First-principles data

- amorphous Al$_2$O$_3$ surface with OH at an areal density of 7.2 nm⁻², surface Al atom (bonded to 4 O, and to O of the adsorbate; 1.6 Å below the adsorbate-free surface's top heavy atom) beside intact adsorbed Hf(OMe)4, coverage 0.90 × 10¹⁴ cm⁻²: r²SCAN on r²SCAN+rVV10 geometries (remark: one small patch, and a learned potential made the glass; the surface is metastable, as it has a lower form; partly dissociated, with a bond stretched by over 18%; a bond of the surface opens) Bader effective charge of aluminum in the ground state 2.50 e, Al Bader charge (core-hole state, incl. hole charge) 2.96 e